crystal & space group & case & theory & formation energy [eV] \\
\hline
Cu6PdPt & P4/mmm, #123 & neutral vacancy on the palladium sublattice (V(Pd)), pure-element reservoirs, 32-atom supercell & GGA-PBEsol & 1.95 \\